{"compound": "an adlayer of CO on Si-terminated PtSi(011) (axes b < a < c)", "system": "1.58 nm² cell", "method": "r2SCAN+rVV10//rev-vdW-DF2", "remark": "not checked against measurements; at best metastable in rev-vdW-DF2; lies above a mixture of thinner and denser layers in rev-vdW-DF2", "average adsorption energy per adsorbate at a coverage of 10.1 nm⁻² (negative if bound) [eV]": -0.37}
{"compound": "CHC on N-terminated ε-TaN(10-11)", "method": "rev-vdW-DF2", "nearest surface Ta distance from adsorbate C [Å]": 2.10, "d(C–C) in the adsorbate [Å]": 1.39, "d_C–H of the adsorbed species [Å]": 1.11}
{"compound": "gas-phase dissociative ionization e⁻ + Ir(Me-amd)2 → Ir(Me-amd)⁺ + Me-amd + 2 e⁻", "system": "Me-amd: N,N'-dimethylacetamidinato", "method": "PBE0-D3(BJ)//ωB97X-D3(BJ)", "remark": "not checked against measurements", "thermochemical threshold E_th(0 K) [eV]": 10.97}
{"compound": "Mo(NH3)F3* dissociation to Mo(NH3)F2* and F* on the Mo/N termination of β-Mo2N(001)", "method": "harmonic transition-state theory on rev-vdW-DF2", "remark": "this method missed its lab check on barriers", "log10 of the forward rate constant in s⁻¹ at 200 °C": 9.2, "log10 of the forward rate constant in s⁻¹ at 300 °C": 9.8, "log10 of the forward rate constant in s⁻¹ at 400 °C": 10.2, "log10 of the reverse rate coefficient in s⁻¹ per surface site at 300 °C, for unit coverages of the reacting species": 9.1}
{"compound": "dissociative electron capture by gaseous TaF3Cl2 to give TaF3Cl⁻ and atomic chlorine", "method": "B2GP-PLYP-D3(BJ)//ωB97X-D3(BJ)", "remark": "not checked against measurements", "thermochemical threshold E_th(0 K) [eV]": 2.26}
{"compound": "monoclinic HfO2(010) between Pt(111) electrodes", "system": "Hf atom (bonded to 5 O at 2.06 to 2.25 Å and 2 Pt at 2.72 to 3.27 Å; 2.5 Å into the monoclinic HfO2(010) from the electrode's outer plane) in a stack", "method": "LAK ΔSCF on r2SCAN geometries", "remark": "atoms' shifts narrowly missed their lab check; one small model of the interface; the shift's zero is unsure by a few tenths of an eV; the frozen core made Hf's shifts 21% too large in test molecules", "Hf 4f BE shift (reference: mean peak position in monoclinic HfO2(010), 3–5.5 Å from the metal) [eV]": -0.22}
{"compound": "initially adsorbate-free β-Ga2O3(010) surface in a rearranged configuration, at an adsorbed HF loading of 7.3/nm²", "system": "removal of one surface atom as GaF3(g), surface unit cell of 1.37 nm²", "method": "HSE06//r2SCAN+rVV10", "remark": "not checked against measurements; a rebuilt layer, which a real surface needn't reach; an upper bound", "minimum removal energy over the sites sampled, any ligands coming from the surface [eV]": 3.48}
{"compound": "OH-terminated α-cristobalite SiO2(101) bearing 4.9 single Si–OH groups per square nanometer", "system": "surface O atom (bonded to H and Si, and to Hf of the adsorbate; donating an H bond to O; 0.1 Å below the adsorbate-free surface's top heavy atom) beside the adsorbed product of the step O-H* + HfBr4 → O-HfBr3* + HBr, adsorbed at an areal density of 0.61/nm²", "method": "r2SCAN ΔSCF on r2SCAN+rVV10 geometries", "remark": "its lab check passed, but had no case like this; the product may have lower forms", "binding energy E_b of the oxygen 1s level with respect to the vacuum level of the surface without adsorbates (calibrated to one measured line) [eV]": 539.25, "O 1s core-level shift with respect to the substrate line [eV]": 1.28, "O 1s core-level shift excluding final-state screening, relative to the same line of the substrate [eV]": 1.27, "final-state contribution to the O 1s core-level shift relative to the substrate peak [eV]": 0.01}
{"compound": "SiCl2SiCl3 adsorbed on the Co/Si-terminated CoSi2(110) surface", "method": "rev-vdW-DF2", "net charge of the adsorbed species by Bader analysis [e]": -0.20, "Δφ on adsorption at 1.21 nm² per adsorbate [eV]": 0.34, "maximum harmonic vibrational wavenumber of the adsorbate [cm⁻¹]": 568}
{"compound": "a free-standing (0001) film of 8 cation layers cut from α (corundum, R-3c) Al2O3", "system": "indexed on a 4.8 × 4.8 × 13.0 Å cell, bare", "method": "r2SCAN+rVV10", "remark": "not checked against measurements", "d_1,2 (cation layers numbered from the surface, mean of both surfaces) [Å]": 1.717, "d_2,3 (cation layers numbered from the surface, mean of both surfaces) [Å]": 2.230, "d_3,4 (cation layers numbered from the surface, mean of both surfaces) [Å]": 2.175, "d_4,5 (cation layers numbered from the surface, mean of both surfaces) [Å]": 2.152}
{"compound": "the gas-phase dissociation HfI(NMe2)3⁺ → Hf(NMe2)3⁺ + I", "method": "ωB97M-V//ωB97X-D3(BJ)", "remark": "not checked against measurements", "energy of dissociation at 0 K [eV]": 1.95}
{"compound": "Si", "system": "gallium-carbon pair (Ga_Si–C_i), N↑ − N↓ equivalent to 0 μB at q = +1 and 1 μB at q = 0, higher-lying local minimum at q = 0", "method": "HISS", "remark": "it has rearranged away from the named sites; one vibration describes it poorly; from an extrapolated curve; such values missed their lab check", "Huang–Rhys factor for lattice relaxation after the charge-state change +1 → 0, evaluated in charge state 0": 37}